First-principles data

According to r2SCAN, tetragonal tantalum niobium sulfide TaNbS8 (P422) (+3.6% [100]/[001] shear strain) has a near-Fermi-level density of states (DOS, window half-width ≈ 0.2 eV) of 0.236 states/eV per atom, a strain energy of 3.347 meV/atom and a shear stress σs of 1.586 GPa.
According to revPBE, hexagonal SiGe (P6_3/mmc) has a near-Fermi-level density of states (DOS, window half-width ≈ 0.2 eV) of 0.463 states/eV per atom.
At the PBE level, Ru2NbVN4 (Cm) (+2.4% biaxial strain in the (001) plane) shows a near-Fermi-level density of states (DOS, window half-width ≈ 0.2 eV) of 0.567 states/eV per atom, a strain energy of 15.03 meV/atom and an average in-plane stress (tensile positive) of 9.721 GPa.
According to vdW-DF-cx, hexagonal TaMoS2Te2 (P-6m2) has a near-Fermi-level density of states (DOS, window half-width ≈ 0.2 eV) of 0.770 states/eV per atom.
According to PBEsol, Nb2CoNiSi2 (R-3m) (on the lattice of W2CoNiSi2) has a near-Fermi-level density of states (DOS, window half-width ≈ 0.2 eV) of 0.905 states/eV per atom.
According to PBEsol, rhombohedral bismuth arsenide Bi3As5 (R3m) (under an applied pressure of 3 GPa) (remark: doubtful) has a near-Fermi-level density of states (DOS, window half-width ≈ 0.2 eV) of 0.078 states/eV per atom.
According to LAK, cubic tin germanide SnGe (F-43m) (+2.25% [110]/[001] shear strain) has a near-Fermi-level density of states (DOS, window half-width ≈ 0.2 eV) of 0.009 states/eV per atom.
According to PBEsol, trigonal lithium indium hydride LiIn2H6 (P321) has a near-Fermi-level density of states (DOS, window half-width ≈ 0.2 eV) of 0.146 states/eV per atom.